RPBE//rev-vdW-DF2 gives the reaction Ir(hfac)(CO)2(g) + 3/2 HCHO(g) → Ir(s) + 2 CF3CHO(g) + 1/2 C2H4(g) + 7/2 CO(g) (hfac: hexafluoroacetylacetonate) (remark: this method missed its lab check, putting depositions too far uphill) a reaction energy without zero-point or thermal corrections of 2.23 eV, a Gibbs free energy of reaction at 200 °C and 1 bar partial pressure of each gas of -0.82 eV, a Gibbs free energy of reaction at 300 °C and 1 bar partial pressure of each gas of -1.41 eV and a Gibbs free energy of reaction at 400 °C and 1 bar partial pressure of each gas of -1.98 eV.
r2SCAN+rVV10 gives the ligand transfer F* + B(CH3)3 → CH3* + BF(CH3)2, which hands CH3 to a top Ga atom (originally bonded to 3 F and 2 O) on β-Ga₂O₃(010) slab with a fluorinated surface holding 11.6 F per nm² (1.37 nm² cell) (remark: not checked against measurements; the surface is metastable, as it has a lower form) an E_ads before reaction (negative = bound) of -0.62 eV, a net reaction energy including product desorption, relative to the separated reactants of -0.52 eV, a ΔE from separated reactants to adsorbed products, prior to desorption of -1.72 eV and a product desorption energy of 1.20 eV.
PBEsol ΔSCF on r2SCAN+rVV10 geometries gives a Br atom (bonded to Ti, and to 2 Rh of the surface; one of 2 alike) of intact adsorbed TiBr4 on clean Rh(111) surface (coverage 1.01 per nm²) (remark: not checked against measurements; partly dissociated, with a bond stretched by over 18%) a Br 3d5/2 binding energy shift relative to Br bonded to Ti in gas-phase TiBr₄ (work function of the adsorbate-free surface added) of -1.65 eV.
optB88-vdW//rev-vdW-DF2 gives Ti(C₆H₆)₂* → Ti(C₆H₆)* + C₆H₆* on C54-TiSi₂(111) (Si-terminated) with 13.2 H/nm² preadsorbed (1.82 nm² cell) (remark: the same calculation in rev-vdW-DF2 missed its lab check on clean surfaces' barriers; the layer has a lower arrangement that the search missed; the surface itself rearranges; counts from the reactant's rearranged layer; the search may have missed a lower arrangement of the layer; may include a further rebuilding of the surface; DFT didn't follow the whole path; the saddle is mainly another motion than the bond's breaking; it binds differently on the clean surface; the clean surface's value is doubtful) a ΔΔE_TS (covered − clean, each vs. gas phase) of 0.09 eV.
DFT-r2SCAN gives argon trapped by the ruthenium vacancy in RuO₂ (#136) (remark: not checked against measurements; run without spin, though r2SCAN would give the crystal moments; the small cell strains the interstitial, raising its energy) a base-10 logarithm of the number of vacancies per host atom needed to bind half of the argon atoms at 100 °C of -68.0, a base-10 logarithm of the number of vacancies per host atom needed to bind half of the argon atoms at 400 °C of -37.7 and a base-10 logarithm of the number of vacancies per host atom needed to bind half of the argon atoms at 800 °C of -23.6.
LAK with a full core hole on r2SCAN geometries gives an O atom (of a hydroxyl; neighbours Zn at 1.98 Å (which has 4 O), In at 2.15 Å (5 O), Zn at 2.20 Å (4 O); H at 1.004 Å; 1.0 Å from the defect) at interstitial H (charge +1; as a hydroxyl; nearest metals Zn at 2.5 Å, Zn at 2.5 Å, In at 2.6 Å, Zn at 2.9 Å and Zn at 2.9 Å) in amorphous In-Zn-O with In:Zn = 1:1 (1 eV broadening, energy scale calibrated to ZnO's measured peak) (remark: not checked against measurements; a learned potential made the glass) an O K-edge σ_abs at peak 1 of 2 of 1.52 Mb and an absolute height of the 2nd of 2 peaks in the oxygen K-edge absorption spectrum of 0.45 Mb.
rev-vdW-DF2 predicts that SiH2I adsorbed on Si-terminated NiSi2(111) precovered with 1.7 PF3 per nm² (1.15 nm² cell) (remark: an adsorbed state may be short-lived) has a nearest-neighbor distance from adsorbate Si to surface Si of 2.33 Å, a r(Si–H) within the adsorbate of 1.50 Å and a r(Si–I) within the adsorbate of 2.50 Å.
r2SCAN+rVV10 on r2SCAN geometries gives one impact of a neutral 25 eV Ar atom on OCH₃-bearing α-cristobalite SiO₂(101), 4.9 per nm² (incident along the normal, aimed at a point 0.1 Å from the highest Si atom, on a line that passes 1.24 Å from H 1.9 Å above the top and 1.33 Å from C 0.8 Å above the top, slab at 0 K, at the moment of the greatest force on the projectile) (remark: not checked against measurements; one trajectory, not a mean) a potential energy referenced to the undisturbed surface and a distant projectile of 6.81 eV.
DFT-r2SCAN predicts that an ordered alloy formed by replacing 1 out of every 16 Cu atoms with Ga in Cu (#225) (neutral Cu15Ga cell of symmetry Im-3m, in tension along [110], other stresses relaxed) has a d(Cu–Cu) (most elongated Cu–Cu bond, tensile strain ε = 0%) of 2.554 Å, a d(Cu–Cu) (most elongated Cu–Cu bond, tensile strain ε = 1%) of 2.580 Å, a d(Cu–Cu) (most elongated Cu–Cu bond, tensile strain ε = 2.5%) of 2.620 Å, a d(Cu–Cu) (most elongated Cu–Cu bond, tensile strain ε = 5%) of 2.687 Å, a d(Cu–Cu) (most elongated Cu–Cu bond, tensile strain ε = 6.2%) of 2.720 Å and a d(Cu–Cu) (most elongated Cu–Cu bond, tensile strain ε = 6.9%) of 2.739 Å.
DFT-r2SCAN gives an In atom (bonded to 6 O; 3.79 Å from the defect) at an O vacancy holding one H (charge +1; as H on metal; the missing O was bonded to 2 Ga; nearest metals Ga at 1.8 Å, Ga at 2.4 Å, Zn at 2.7 Å, Ga at 2.9 Å and Zn at 3.0 Å) in amorphous In-Ga-Zn-O (In:Ga:Zn = 1:4:1) (remark: such values missed their lab check, which had only other elements; a learned potential made the glass) a quadrupole coupling constant C_Q of ¹¹⁵In of 99 MHz and an electric field gradient asymmetry parameter of 0.67.
DFT-HSE06 predicts that a regular Si atom (as a self-trapping site) near the interface of HfO2/nitrided SiO2 on Si(001) (2.9 Å into the amorphous SiO2 from interface 3, the second interface of SiO2 with HfO2, at a site bonded to 4 O, Fermi level at the VBM of Si) (remark: one site in one model; not checked against measurements) has an energy to form charge state 0 from the neutral as-built site of 0.00 eV.
r2SCAN ΔSCF predicts that F on N's site next to In on Ga's site in wurtzite GaN (P63mc) (charge 0, atom: In with 3 N at 2.17 to 2.19 Å, 1 F at 2.74 Å and 1 Ga at 2.80 Å, part of the defect) (remark: such values missed their lab check, which had only other elements) has a ΔEB(In 3d) relative to In_Ga (q = 0) of -0.50 eV, an initial-state component of the In 3d XPS chemical shift, referenced to indium substituting for gallium in the 0 charge state of -0.16 eV and a final-state component of the In 3d CLS (vs. In_Ga with q = 0) of -0.34 eV.
r2SCAN molecular dynamics gives the recoil ejection of HfF from the surface of initially bare amorphous HfO2, then modified (O replaced by 2 F: 7.5 per nm²) (kick along the outward normal to the group HfF as a whole, which has 6 Hf-F bonds to the surface and whose Hf lies 1.82 Å below the highest atom, 1.19 nm² cell at 0 K, one trajectory after a recoil of 8.571 eV, the departing fragment being the kicked atoms with any ligands that hung on them, less any that have broken away) (remark: may be off, as the trajectory didn't conserve energy well; a learned potential made the glass) a spin moment integrated in the departing fragment's atomic spheres at 344.33 fs of 0.00 μ_B and a spin moment integrated in the departing fragment's atomic spheres at 425.33 fs of 0.00 μ_B.
DFT-HSE06 predicts that the N-vacancy pair (N_P–V_Ga) in zinc-blende GaP (#216) (in its lowest form at each charge) (remark: not checked against measurements) has a (-2/-3) charge transition level above the VBM at -1.5% hydrostatic volume change of 1.066 eV, a (-2/-3) charge transition level above the VBM at +1.5% hydrostatic volume change of 1.087 eV, a thermodynamic transition level -2/-3 above the valence band edge for +2% biaxial strain on (001), in the most stable defect orientation of 0.996 eV, a thermodynamic transition level (-2/-3) relative to the valence band maximum, uniaxial stress along [110] giving -1% strain, energetically preferred orientation of 1.048 eV and a thermodynamic transition level (-2/-3) relative to the valence band maximum, uniaxial stress along [110] giving +1% strain, energetically preferred orientation of 1.060 eV.
RPBE on r2SCAN geometries predicts that K in solid solution in W₂C (#162) (rich limits set by the pure elements or spontaneous vacancies, ignoring other compounds) (remark: the same calculation in r2SCAN missed its lab check) has an activation energy for W-vacancy-mediated diffusion at equilibrium under W-rich conditions, referenced to the most stable site of 4.01 eV and an equilibrium activation energy Q for diffusion via W vacancies in the C-rich limit, measured from its lowest-energy site of 3.96 eV.
r2SCAN molecular dynamics gives the recoil ejection of AlF from the surface of rearranged form of amorphous Al2O3 with F, then modified (O replaced by 2 F: 5.4 per nm²) (kick along the outward normal to the group AlF as a whole with ligands that it shared with its neighbours, which has 1 Al-O, 3 Al-F and 1 F-Al bonds to the surface and whose Al lies 2.14 Å below the highest atom, 1.11 nm² cell at 0 K) (remark: not checked against measurements; may be off, as the trajectory didn't conserve energy well; it passes close to another atom; a weaker kick sends it skimming sideways, and might free it in the end; a learned potential made the glass; the threshold for a recoil of one of its atoms alone could be quite different) a recoil energy threshold for removal of Al as AlF₃ of 13.1 eV.
r2SCAN+rVV10 predicts that a single H-MoTe₂ sheet lying on a polar single sheet of CuBiP₂S₆ (√3×√3 on 1×1 cells, rotated by 30°, the polar layer strained to fit, the polar layer's dipole towards H-MoTe2, which lies on its side with the Cu) (remark: not checked against measurements) has a valence band offset (H-MoTe2's edge minus the polar layer's) of 0.891 eV, a valence band edge of H-MoTe2 relative to the vacuum below the polar layer of -5.419 eV and a conduction band edge of H-MoTe2 relative to the vacuum below the polar layer of -4.228 eV.
r2SCAN molecular dynamics predicts that one impact of a neutral 25 eV Xe atom on Mo(110) with 0.5 ML O in threefold hollows, (2×1) (incident along the normal, on a line that passes 0.97 Å from Mo 0.1 Å below the top and 1.70 Å from Mo at the top, slab at 0 K) (remark: not checked against measurements; one trajectory, not a mean) has a number of bonds of the slab remaining broken among retained atoms, after relaxation of 1 and a post-relaxation number of new bonds between the remaining slab atoms of 1.
rev-vdW-DF2 on r2SCAN+rVV10 geometries predicts that the reaction Hf-O + H2 → Hf-H + H-O of one molecule with one Hf-O bond in a-La₂Hf₂O₇ (at one 2.15 Å bond picked for a low transition state and for a low product, with the attacked Hf bonded to 6 O, and the leaving O to 2 Hf and 2 La at angles of 90°, 123° and 126° to the bond) (remark: barely checked against measurements; a learned potential made the glass; other bonds change too; probably about 0.2 eV too low, to judge by coupled cluster on molecules; the search is unsure in glasses with a metal) has a reaction barrier measured from the molecule's most stable state beside the bond of 0.10 eV.
DFT-r2SCAN predicts that an O atom (bonded to 1 In and 2 Ga; 3.50 Å from the defect) at an O vacancy (charge +2; the missing O was bonded to 1 In and 2 Ga; nearest metals Ga at 2.4 Å, Ga at 2.6 Å, In at 2.6 Å, In at 3.0 Å and Ga at 3.1 Å) in amorphous In-Ga-O with In:Ga = 1:5 (remark: such values missed their lab check; a learned potential made the glass; includes a lasting rearrangement of the glass) has a C_Q(¹⁷O) of 5.68 MHz and an electric field gradient asymmetry parameter of 0.52.
LAK on r2SCAN geometries predicts that an O atom (bonded to 2 Ga and 1 Zn at 1.85 to 2.11 Å) in amorphous Ga-Zn oxide (Ga:Zn = 1:1) (defect-free, quenched sample 6) (remark: such values missed their lab check; a learned potential made the glass) has a C_Q(¹⁷O) of 4.80 MHz.
DFT-PBEsol predicts that PdSi (#62) (MnP-type structure, axes b < a < c, in tension along [100], other stresses relaxed) has a true stress at 1% tensile strain of 1.60 GPa, a true stress at 2.5% tensile strain of 3.31 GPa, a true stress at 5% tensile strain of 5.50 GPa, a true stress at 7.5% tensile strain of 7.46 GPa, a true stress at 10% tensile strain of 8.88 GPa and a true stress at 12.5% tensile strain of 10.5 GPa.
ωB97X-D3(BJ) predicts that the transition state of the gas-phase abstraction Ir(EtCp)(CO)2 + H → Ir(cyclo[C(CHCH3)CHCHCHCH])(CO)2 + H2 (doublet path) has a r(C–H) for the bond being broken of 1.29 Å, a breaking-bond C-H MBO of 0.54, a forming H–H bond length of 0.99 Å and a Mayer bond index of the incipient H–H bond of 0.45.
DD-PBE0 on r2SCAN geometries gives one excess Y atom in amorphous carbon hydrogenated to 36 at.% H (charge +2, Fermi level at mid-gap, mean over cells' lowest sites) (remark: not checked against measurements; the glass is a bond-switching model; charge or spin leaves the guest in some cells; the glass settled further in some cells) a solution energy relative to an isolated Y atom of -2.01 eV.